DFT results

Hf2WS3Te3 in P3m1
functional: rVV10
N(E) within ~0.2 eV of E_F: 0.323 states/eV per atom
VRH shear modulus G: 21.85 GPa
E_VRH: 54.26 GPa
elastic constant C11: 93.73 GPa
elastic constant C12: 20.81 GPa
elastic constant C13: 14.29 GPa

trigonal ordered Ta₀.₅Nb₀.₅SSe in P3m1
functional: r2SCAN+D3(BJ)
N(E) within ~0.2 eV of E_F: 0.835 states/eV per atom

tetragonal CuGa₂Pd in P4/mmm
functional: GGA-PBEsol
N(E) within ~0.2 eV of E_F: 0.223 states/eV per atom
avg. Fermi velocity v_F: 11.00 10⁵ m/s
VRH shear modulus G: 21.59 GPa
E_VRH: 61.59 GPa
elastic constant C11: 184.3 GPa
elastic constant C12: 92.98 GPa

LiCaZnF6 in P312, on the lattice of LiSrZnF6
functional: r²SCAN
remark: doubtful: a missing or small moment may come from starting with too little spin, or none
N(E) within ~0.2 eV of E_F: 1.094 states/eV per atom

delafossite PdCoO2 in R-3m, +1% uniaxial strain along [0001]
functional: WC
N(E) within ~0.2 eV of E_F: 0.188 states/eV per atom
avg. Fermi velocity v_F: 4.639 10⁵ m/s

monoclinic Au₅Pt in C2/m, at 4 GPa
functional: HSE
N(E) within ~0.2 eV of E_F: 0.253 states/eV per atom

hexagonal AlTa in P-6m2
functional: TM
N(E) within ~0.2 eV of E_F: 0.467 states/eV per atom
avg. Fermi velocity v_F: 6.072 10⁵ m/s

W5Mo in P4/mmm, on the lattice of Nb5Mo
functional: BLYP
N(E) within ~0.2 eV of E_F: 0.587 states/eV per atom

trigonal CN₄Nb₃V₂ in P3m1
functional: HLE17
N(E) within ~0.2 eV of E_F: 0.397 states/eV per atom

rhombohedral ordered Zr₀.₅Ti₀.₅Sb in R-3m
functional: LDA
N(E) within ~0.2 eV of E_F: 0.805 states/eV per atom
avg. Fermi velocity v_F: 3.562 10⁵ m/s

α-Sn, +1.2% biaxial strain in the (001) plane
functional: LDA
N(E) within ~0.2 eV of E_F: 0.073 states/eV per atom
E_strain: 1.790 meV per atom
mean in-plane stress σ_∥ (positive = tensile): 0.722 GPa

tetragonal LaLiMgPd₂ in I-4m2, +1.6% uniaxial strain along [100], other dimensions held
functional: vdW-DF-cx
N(E) within ~0.2 eV of E_F: 0.486 states/eV per atom
E_strain: 1.502 meV per atom
uniaxial stress (tension positive): 1.490 GPa